{"formula": "Ba2SmNbO6 (barium samarium niobate)", "sg": "No. 225", "case": "p-type conduction", "xc": "r2SCAN + spin-orbit coupling", "Seebeck coefficient at 300 K and a carrier concentration of 1e+18 cm⁻³ [uV/K]": 757, "Seebeck coefficient at 300 K and a carrier concentration of 1e+19 cm⁻³ [uV/K]": 558, "Seebeck coefficient at 300 K and a carrier concentration of 1e+20 cm⁻³ [uV/K]": 362, "Seebeck coefficient at 300 K and a carrier concentration of 1e+21 cm⁻³ [uV/K]": 175}
{"formula": "Co2SiO4", "sg": "Fd-3m", "xc": "r2SCAN+U and HSE06", "highest polar longitudinal optical phonon frequency [1/cm]": 947}